Simulation summary

With PBEsol, we obtain for BaIrO$_4$Sr (space group I4mm) (+1.5% shear strain between [110] and [001]) a density of states within about 0.2 eV of the Fermi energy of 0.533 states/eV per atom, a total energy per atom referenced to zero strain of 0.526 meV per atom and a shear stress σ$_s$ of 0.785 GPa. Calculations on fluorite-type LaH2 (space group Fm-3m) with TPSS yield a density of states within about 0.2 eV of the Fermi energy of 0.305 states/eV per atom and a mean Fermi velocity ⟨v$_F$⟩ of 5.318 10⁵ m/s.